Calculations on Na₂LiPO₄ in I4̄2m with DFT-PBEsol yield a compression modulus of 59 GPa.
Calculations on Ruddlesden–Popper Sr₄Ti₃O₁₀ (under biaxial strain of +1% in the (001) plane) with DFT-r2SCAN yield a strain energy E_s of 2.536 meV per atom and an average in-plane stress (σ_xx + σ_yy)/2 (tensile > 0) of 3.152 GPa.
With DFT-r2SCAN, we obtain for Lu₂CuO₄ in Cmce a lowest ω_opt(Γ) (< 0 if imaginary) of -187.6 1/cm.
With HSE06+D3(BJ), we obtain for GeSn₂S₃Se₃ in R3 a cell volume per atom of 22 Å³/atom.
Calculations on Ag3AlGa2S6 in P31m with r2SCAN+D3(BJ) yield a computed electronic band gap of 1.5 eV.
Calculations on TiNb₃Pd₈ in Immm with r2SCAN+SOC (remark: doubtful: it includes the strain energy of another functional's geometry) yield an E_mix (ref. NbPd₂ and TiPd₂, both I4/mmm) of -9.344 meV per atom.
With PET-OMat-S (machine-learned potential), we obtain for Ti₂Mo₂Ru in I4/mmm a ΔE_f of -0.4 eV atom⁻¹.
Calculations on NbW₂C₂N in Amm2 with DFT-HSE06 yield a computed electronic band gap of 0.0 eV.
With r2SCAN+D3(BJ), we obtain for Sr2CaIn2As4 in C2/m (remark: doubtful: the cell and its end members may not have kept one structure) an E_mix (ref. Sr₃In₂As₄ and Ca₃In₂As₄, both C2/m) of -7.903 meV per atom.
Calculations on Cd4MgS4Se in R3m (+0.8% biaxial strain in the (11-20) plane) with DFT-PBEsol (remark: without LO-TO splitting) yield an ω_max(Γ) of 355 1/cm.
With DFT-PBEsol, we obtain for potassium hexafluoroniobate (KNbF₆) in Fm3̄m (remark: without LO-TO splitting) an ω_max(Γ) of 671 1/cm.
Calculations on TiNbAl in Imm2 with DFT (LDA) (remark: doubtful: it includes the strain energy of another functional's geometry) yield a ΔE_f of -0.2 eV atom⁻¹.
With TASK, we obtain for potassium niobium oxide (KNbO₃) in Amm2 (under biaxial strain of -1.2% in the (001) plane) a computed electronic band gap of 3.0 eV.
With rVV10, we obtain for Al₂SeSH₂ in P1 (remark: doubtful: the cell may not be fully relaxed) a largest normal-mode wavenumber at the simulation cell's Brillouin-zone center of 4268 1/cm.
Calculations on Ga₂GeS in I4̄2d with BEEF-vdW yield a computed lowest direct bandgap of 0.261 eV.
With HSE12s, we obtain for PtNi₃ in R3̄m (remark: doubtful: the cell isn't fully relaxed) a computed electronic band gap of 0.0 eV.